First-principles data

Q: What does ωB97M-V/SMD//B3LYP-D4 with no outer waters give for [IrCl(OH)(H$_2$O)$_4$]+ in aqueous media (octahedral, singlet)?
A: The intrinsic atomic orbital charge on Ir is 1.25 e, the intrinsic atomic orbital charge on the Cl ligand is -0.55 e, the intrinsic atomic orbital charge on the hydroxide ligand is -0.56 e, the mean intrinsic atomic orbital charge per water ligand is 0.22 e and the intrinsic atomic orbital charge on the most positive H is 0.448 e.